Calculated properties

hybrid DFT (HSE06) run on zinc-blende GeSi, platinum incorporated on the silicon sublattice (remark: spin-orbit coupling matters here, and is left out; less sure for a partly filled d or f shell) finished: (0/+) donor level above the valence band = 0.22 eV, (0/+) donor level below the conduction band = 0.87 eV, (-/0) acceptor level above the valence band = 0.78 eV, (-/0) acceptor level below the conduction band = 0.31 eV
rev-vdW-DF2//r2SCAN+rVV10 run on clean IrO₂(110), etch step HCl(g) → Cl (on 1 Ir) + H (on 1 O) (HCl splitting its H-Cl bond, starting over Ir and O), lateral cell area of 1.20 nm² (remark: not checked against measurements) finished: ΔE_rxn (separated reactants → product) = -2.65 eV
rev-vdW-DF2 run on dissociation of adsorbed SiCl₂I₂ into adsorbed SiCl₂I and I on Mo/Si-terminated tetragonal MoSi₂(110) (remark: not checked against measurements) finished: reaction energy with each species adsorbed separately = -0.60 eV
hybrid DFT (HSE06) run on Si vacancy near the SiO₂/Si₀.₇₅Ge₀.₂₅(001) interface (Si₀.₇₅Ge₀.₂₅ strained to Si), 4.8 Å from interface 2 on the Si₀.₇₅Ge₀.₂₅ side, at a site with 1 Ge and 3 Si nearest neighbours (remark: one site in one model) finished: total spin moment in charge state -2 = 0.00 Bohr magnetons, minimum Si-Ge distance across the vacancy (q = -2) = 3.16 Å
HSE06 on r2SCAN+rVV10 geometries run on polar orthorhombic HfO₂ (space group Pca2_1) with 12.5% of the cations replaced by La and 12.5% by Nb, σ = 0, one Hf₂₄La₄Nb₄O₆₄ SQS supercell, coherent polarization reversal with polar/spacer layer exchange finished: calculated electronic band gap (at the transition state) = 4.7 eV
HISS run on interstitial H near the interface of SiO2 on Si(001) (model 3), 8.3 Å into the Si from interface 1, bonded to 2 Si at charge +1, bonded to 1 Si at charge -1 (remark: one site in one model; a metastable level in HSE06; the same calculation in HSE06 missed its lab check) finished: trap energy E_T − E_V for the +1/0 transition, referenced to the Si valence band = 1.13 eV, trap energy E_T − E_V for the 0/-1 transition, referenced to the Si valence band = 0.95 eV
PBEsol ΔSCF on r2SCAN+rVV10 geometries run on adsorbate-free (111) surface of CoSi₂ with Si/Co/Si as its top three atomic layers, surface Si atom (bonded to 4 Co and 2 Si, and to Hf of the adsorbate; 1.5 Å below the adsorbate-free surface's top heavy atom) beside reacted HfCl4 (split into Cl3Hf (on Co and Si) and Cl (on Co and Si)), adsorbate coverage of 0.91 per nm² (remark: its lab check passed, but had no case like this; other products may be lower) finished: Si 2p3/2 core-level binding energy (CLBE, Fermi-level reference, aligned to one measured peak) = 99.52 eV, Si 2p3/2 CLS relative to the substrate component = -0.06 eV
r2SCAN+rVV10 run on bare Ru(0001) slab, reaction HfCp(NMe2)3 → C11H22HfN3* + H* (by C-H scission; HfCp(NMe2)3 = (cyclopentadienyl)tris(dimethylamido)hafnium) at a full inhibitor layer of ethanethiol (bound by EtSH → C2H5S* + ½ H2; 6.3 per nm²), lateral cell area: 1.57 nm² (remark: an unconfirmed saddle) finished: r‡(C–H) for the reacting atoms = 1.79 Å, r‡(H–Ru) for the reacting atoms = 1.86 Å, r‡(C–Ru) for the reacting atoms = 3.64 Å
ωB97M-V//ωB97X-D3(BJ) run on gaseous SnH3(NH2), name: amidotrihydridotin (remark: not checked against measurements) finished: VIE = 9.57 eV, adiabatic ionisation potential (AIP) = 8.76 eV
RPBE//r2SCAN+rVV10 run on bare Cu(111) slab, reaction MoO2Br2 → MoO2Br* + Br*, lateral cell area: 0.88 nm² (remark: r2SCAN+rVV10 missed its lab check on barriers; a structure isn't fully relaxed; an unconfirmed saddle) finished: apparent barrier (transition state vs. separated reactants) = 0.49 eV
r2SCAN+rVV10 run on (0001) surface of β-Si₃N₄ bearing 6.0 NH₂ and 6.0 NH per square nanometer, gain peak (mostly the bend of NH bonded to Hf and Si) in the infrared difference spectrum (after less before, reacting groups only, field normal to the surface, 20 cm-1 line width) of the step N-H* + HfCp(NMe2)3 → N-Hf(C5H5)(NMe2)2* + HNMe2, lateral cell size 1.5 nm² (remark: not checked against measurements; the product may have lower forms) finished: per-cell gain in infrared absorption intensity, given as that of one equally tall line = 72 km/mol
optB86b-vdW run on antiparallel bilayer of WS2 on MoS2 midway between AbA BaB and AbA CbC stacking, bottom-up stacking notation, uppercase anions, strained into a commensurate 1×1 cell (remark: not checked against measurements; sensitive to the choice of valence shells) finished: stacking energy relative to AbA BaB = 20.42 meV per unit cell, interlayer distance between facing atomic planes = 3.192 Å
rev-vdW-DF2 run on N₂(ads) → 2 N(ads) on W(110) (remark: not checked against measurements) finished: reaction energy with each species adsorbed separately = -2.17 eV
RPBE on rescaled rev-vdW-DF2 geometries run on single Ga-for-Si substitution in the top atomic layer of the Si-terminated (112) facet of tetragonal-phase WSi₂ (remark: the same calculation in rev-vdW-DF2 missed its lab check on pure metals) finished: formation energy of substitutional Ga at the Si site relative to GaH₃(g) − 3/2 H₂(g) and Si(s) = -1.49 eV, solute segregation energy (zero at the corresponding site 4.4 Å deep, negative where this site is more stable) = -1.05 eV
r2SCAN+rVV10 run on α-cristobalite SiO₂(101) surface with 4.9 single silanol groups per nm², band of the Si-O stretch of OH bonded to Hf and Si (mixed with the motion of the slab's own bonds; one mode per cell) at the reacting site before the step O-HfCl3* + H2S → O-HfCl2(SH)* + HCl (earlier: HfCl4 binds at O-H and loses Cl as HCl), lateral cell size 1.6 nm² finished: average length of the stretching bonds = 1.675 Å, Cartesian force constant of the bonded pair projected onto the bond axis = 18.7 eV/Å²
DLPNO-CCSD(T)/CBS//B3LYP-D4 plus ωB97M-V/SMD solvation run on transformation of Si(OH)₃(CH₂CH₃) plus HF into CH₃(CH₃) plus SiF(OH)₃ under aqueous conditions, in pure water, 1 M undissociated molecules, continuum solvation only (remark: checked against only a few measurements; the continuum hydrates HF too weakly) finished: Δ_rG(25 °C) = -142.8 kJ mol⁻¹
rev-vdW-DF2 run on one Cr atom on free-standing monolayer 1H-TaS2 with one Ta vacancy, where it lands (remark: the same calculation in r2SCAN+rVV10 missed its lab check) finished: absolute out-of-plane displacement from the sheet mid-plane = 0.00 Å
r2SCAN + transition-state theory with r2SCAN vibrations run on Au vacancy on Al/Au-terminated fluorite AuAl2(110), ideal, unreconstructed surface (remark: this method missed its lab check on pure metals' adatoms; its lowest form is Al vacancy plus Al on Au's site; a lower path may exist; may depend on the cell's size; this ideal face wouldn't be stable in equilibrium) finished: log10 of the defect diffusivity perpendicular to [1̄10] in cm²/s at 300 °C = -16.0, log10 of the surface diffusion coefficient for mass transport times layer thickness, δD_s in cm³/s, at 100 °C across [1̄10] for the stoichiometric crystal = -47.3, log10 of the surface diffusion coefficient for mass transport times layer thickness, δD_s in cm³/s, at 300 °C across [1̄10] for the stoichiometric crystal = -33.3, log10 of the surface diffusion coefficient for mass transport times layer thickness, δD_s in cm³/s, at 400 °C across [1̄10] for the stoichiometric crystal = -29.4
r2SCAN with semicore states run on amorphous In-Ga-Zn oxide (In:Ga:Zn = 3:1:2), Ga atom (bonded to 4 O at 1.80 to 1.87 Å), defect-free, quenched sample 3 (remark: such values missed their lab check; a learned potential made the glass) finished: NQCC C_Q for Ga-71 = 10.4 MHz
r2SCAN with spin–orbit coupling run on Ni₄Sn₂Sr [I4/mcm, tetragonal], r²SCAN geometry finished: ρλ along the a axis at constant λ = 19.5 ×10⁻¹⁶ Ω m², resistivity–mean free path product for transport along c, constant-λ approximation = 10.9 ×10⁻¹⁶ Ω m², product of bulk resistivity and electron mean free path ρ_0λ (constant λ, conductivity averaged over directions) = 15.4 ×10⁻¹⁶ Ω m²
optB86b-vdW run on monolayer PtSe2 on a polar monolayer of α-In2Se3-type Ga2Se3, 1×1 on 1×1 cells, the polar layer strained to fit, the polar layer's dipole away from PtSe2, which lies on its sixfold side (remark: not checked against measurements) finished: valence band edge E_v of PtSe₂ referenced to the vacuum level beneath the polar layer = -4.425 eV, CB offset of PtSe₂ measured from the polar layer's CB edge = 0.558 eV, energy of the PtSe₂ conduction band bottom minus the vacuum energy under the polar layer = -3.251 eV
RPBE on rescaled rev-vdW-DF2 geometries run on C in place of one Ni atom 0.5 Å below the Ni/Si-terminated NiSi(111) surface, axes b < a < c, C relaxes off the site (remark: the same calculation in rev-vdW-DF2 missed its lab check on pure metals) finished: energy of substituting carbon from gaseous CH₄ less 2 H₂ for nickel, with the removed atom going to ferromagnetic solid nickel = 3.48 eV, solute segregation energy (zero at the corresponding site 4.0 Å deep, negative where this site is more stable) = -0.89 eV
r2SCAN+rVV10 run on calcium-doped wurtzite ZnO (8.33% of cation sites), (0001) film, ε_xx = ε_yy = +1%, single SQS cell (Zn₄₄Ca₄O₄₈) finished: mean in-plane Born effective charge of Zn (plane normal to c) = 2.08 e, mean transverse (Born) effective charge Z*_T of Zn for displacement and polarization along c = 2.10 e, mean in-plane Born effective charge of Ca (plane normal to c) = 2.26 e, mean transverse (Born) effective charge Z*_T of Ca for displacement and polarization along c = 2.38 e, mean in-plane Born effective charge of O (plane normal to c) = -2.10 e, mean transverse (Born) effective charge Z*_T of O for displacement and polarization along c = -2.13 e
ωB97M-V/SMD//B3LYP-D4 run on second TS along the Si-N cleavage path for the reaction of H₃PO₄ with the silicon nitride model cluster Si(NHSiH₃)₂(NH₂)-NHSiH₃ (solvent: water), 3 further explicit waters, etchant at 1 mol/L, associative path; at this point: H transfer finished: Si–N(leaving group) Wiberg bond index = 0.61, net atomic charge of the silicon centre from intrinsic atomic orbitals = 1.71 e, intrinsic atomic orbital (IAO) charge of the departing nitrogen = -1.08 e